First-principles data

PET-OMat-S (machine-learned potential) run on Ga5AlPN5 (space group P3m1) finished: polycrystalline shear modulus in the Voigt-Reuss-Hill approximation = 83.28 GPa, aggregate Young's modulus Y (VRH) = 208.8 GPa, second-order elastic constant C11 = 249.0 GPa, second-order elastic constant C12 = 85.90 GPa, second-order elastic constant C13 = 75.67 GPa, second-order elastic constant C33 = 301.9 GPa
PET-MAD-S 1.6 (machine-learned potential) run on ordered Sn₀.₂Ge₀.₈Se₀.₄Te₀.₆ (space group Cm) finished: polycrystalline shear modulus in the Voigt-Reuss-Hill approximation = 20.07 GPa, aggregate Young's modulus Y (VRH) = 48.71 GPa, ν (Hill average) = 0.213, longitudinal sound velocity v_l (polycrystalline) = 3.092 km/s, speed of sound (shear waves, polycrystal) = 1.866 km/s, elastic Debye temperature θ_D = 203.8 K
PET-MAD-S 1.6 (machine-learned potential) run on CdHg₃Zn₂S₆ (space group P3m1) finished: polycrystalline shear modulus in the Voigt-Reuss-Hill approximation = 17.98 GPa, aggregate Young's modulus Y (VRH) = 49.11 GPa, second-order elastic constant C11 = 81.14 GPa, second-order elastic constant C12 = 49.39 GPa, second-order elastic constant C13 = 45.06 GPa, second-order elastic constant C33 = 109.5 GPa
MACE-MPA-0 (machine-learned potential) run on ordered Hf₀.₅Ti₁.₅Zn (space group P3̄m1) finished: polycrystalline shear modulus in the Voigt-Reuss-Hill approximation = 60.00 GPa, aggregate Young's modulus Y (VRH) = 153.0 GPa, second-order elastic constant C11 = 206.4 GPa, second-order elastic constant C12 = 86.04 GPa, second-order elastic constant C13 = 62.91 GPa, second-order elastic constant C33 = 189.3 GPa
PET-MAD-S 1.6 (machine-learned potential) run on GaPSSe₃ (space group P1) finished: polycrystalline shear modulus in the Voigt-Reuss-Hill approximation = 15.54 GPa, aggregate Young's modulus Y (VRH) = 38.04 GPa, ν (Hill average) = 0.224, longitudinal sound velocity v_l (polycrystalline) = 3.317 km/s, speed of sound (shear waves, polycrystal) = 1.979 km/s, elastic Debye temperature θ_D = 220.8 K
GGA-PBEsol run on RbSbO2 (space group C2/c) finished: polycrystalline shear modulus in the Voigt-Reuss-Hill approximation = 14.23 GPa, aggregate Young's modulus Y (VRH) = 36.16 GPa, ν (Hill average) = 0.271, longitudinal sound velocity v_l (polycrystalline) = 3.072 km/s, speed of sound (shear waves, polycrystal) = 1.723 km/s
PET-OMat-S (machine-learned potential) run on SrCa₂Cd (space group P4mm) finished: polycrystalline shear modulus in the Voigt-Reuss-Hill approximation = 10.78 GPa, aggregate Young's modulus Y (VRH) = 26.98 GPa, second-order elastic constant C11 = 32.81 GPa, second-order elastic constant C12 = 9.15 GPa, second-order elastic constant C13 = 14.55 GPa, second-order elastic constant C33 = 21.53 GPa
SevenNet-l3i5 (machine-learned potential) run on PbZnS₂ (space group Pmn2₁) finished: polycrystalline shear modulus in the Voigt-Reuss-Hill approximation = 7.39 GPa, aggregate Young's modulus Y (VRH) = 20.32 GPa, ν (Hill average) = 0.375, longitudinal sound velocity v_l (polycrystalline) = 2.599 km/s, speed of sound (shear waves, polycrystal) = 1.163 km/s, elastic Debye temperature θ_D = 132.6 K